Calculated properties

- SiHCl3 adsorbed on Ni-terminated δ-Ni2Si(100) (axes b < a < c) precovered with 22.9 Ni per nm², 1.05 nm² cell: r2SCAN+rVV10//rev-vdW-DF2 (remark: the same calculation in rev-vdW-DF2 missed its lab check on clean surfaces; may include the slab's own magnetism; an adsorbed state may be short-lived; it may split as it lands) binding energy to the surface (negative if bound) -1.13 eV
- TDMAHf + clean InAs(110) adsorption system, coverage 0.64 per nm², intact: HSE06-D3//r2SCAN+rVV10 (remark: the same calculation in r2SCAN+rVV10 missed its lab check) ΔE_ads (negative means binding) -2.10 eV
- HBr adsorbed on silicon (100)-(2×1) terminated with one Br per dimer atom, coverage 0.85 per nm², intact: RPBE-D3//r2SCAN+rVV10 (remark: not checked against measurements) ΔE_ads (negative means binding) -0.19 eV
- CH₄ on GaAs(100)-(2×2) whose top layer is As dimers, each capped by one H, coverage 0.78 per nm², intact: ωB97M-V//r2SCAN+rVV10 (remark: not checked against measurements) ΔE_ads (negative means binding) -0.20 eV
- SiHCl3 adsorbed on Si-terminated TaSi2(10-12) precovered with 7.9 Cl per nm², 1.53 nm² cell: rev-vdW-DF2 (remark: this method missed its lab check on clean surfaces; the surface itself rearranges; the layer rearranges into a lower form than its reference; may include a further rebuilding of the surface) binding energy to the surface (negative if bound) -0.29 eV
- PH₃ adsorbed on chlorinated α-Al₂O₃(0001) bearing 5.1 terminal Cl and 5.1 bridging OH per nm², coverage 0.73 per nm², intact: HSE06-D3//r2SCAN+rVV10 (remark: not checked against measurements) ΔE_ads (negative means binding) -0.51 eV
- Rh(EtCp)(CO)2 adsorbed on Rh(111) precovered with 5.7 NH per nm², 1.57 nm² cell: r2SCAN+rVV10//rev-vdW-DF2 (remark: the same calculation in rev-vdW-DF2 missed its lab check on clean surfaces; the slab's lower magnetic state isn't used) binding energy to the surface (negative if bound) -3.00 eV
- HI coadsorbed with acac on Mo(110) (acac preadsorbed at 2.3 nm⁻²), 1.75 nm² cell, acac: acetylacetonate: RPBE//rev-vdW-DF2 (remark: the same calculation in rev-vdW-DF2 missed its lab check on clean surfaces; the layer has a lower arrangement that the search missed) binding energy to the surface (negative if bound) 0.35 eV
- MgCp2 adsorbed on fluorinated anatase TiO2(101), with 5.2 terminal F and 5.2 bridging F per nm², coverage 0.86 per nm², intact: rev-vdW-DF2//r2SCAN+rVV10 (remark: not checked against measurements; partly dissociated, with a bond stretched by over 18%; the gap nearly closes, so it's sensitive to the cell and method) ΔE_ads (negative means binding) -1.23 eV
- CH₃(ads) on Cl-precovered Ir(111) with an Cl areal density of 7.8 × 10^14 cm⁻², 1.03 nm² cell: RPBE//rev-vdW-DF2 (remark: the same calculation in rev-vdW-DF2 missed its lab check on clean surfaces; the layer rearranges into a higher form than its reference, and a lower one may exist; the search may have missed a lower arrangement of the layer) binding energy to the surface (negative if bound) -0.91 eV, E_ads − E_ads(clean surface), positive if weaker 0.78 eV
- Ru(EtCp)2 adsorbed on bare Ti(0001), coverage 0.84 per nm², intact: rev-vdW-DF2 (remark: the same calculation in r2SCAN+rVV10 missed its lab check; the program warned about an electronic state; partly dissociated, with a bond stretched by over 18%; at best metastable, as a reacted form is lower in r2SCAN+rVV10) ΔE_ads (negative means binding) -5.52 eV
- CH3C(O)CHCCH2 adsorbed on Si-terminated IrSi(011) (axes b < a < c) precovered with 2.5 OH per nm², 1.57 nm² cell: r2SCAN+rVV10//rev-vdW-DF2 (remark: the same calculation in rev-vdW-DF2 missed its lab check on clean surfaces) binding energy to the surface (negative if bound) -3.56 eV, E_ads − E_ads(clean surface), positive if weaker -0.25 eV
- TiCpCl3 adsorbed on Si-terminated C54-TiSi2(111) precovered with 8.8 Si per nm², 1.82 nm² cell: rev-vdW-DF2 (remark: this method missed its lab check on clean surfaces; the search may have missed a lower arrangement of the layer) binding energy to the surface (negative if bound) -0.68 eV
- O₃ on GaN(101̄0) with each top-layer Ga capped by one F and each top-layer N by one H, coverage 1.01 per nm², intact: HSE06-D3//r2SCAN+rVV10 (remark: not checked against measurements) ΔE_ads (negative means binding) -0.35 eV
- Al(hfac)(CH3)2 adsorbed on Al/Cu-terminated η2-CuAl(001) (axes b < c < a), hfac: hexafluoroacetylacetonate: RPBE//rev-vdW-DF2 (remark: the same calculation in rev-vdW-DF2 missed its lab check) binding energy to the surface (negative if bound) -0.69 eV, formation energy relative to Al(s), CH₄(g), H₂O(g), HF(g) and H₂(g) 10.35 eV
- Pd(111) with adsorbed H₂ and no other surface species or termination layer, coverage 0.95 per nm², intact: rev-vdW-DF2 (remark: the same calculation in r2SCAN+rVV10 missed its lab check; at best metastable, as a reacted form is lower in r2SCAN+rVV10) ΔE_ads (negative means binding) -0.25 eV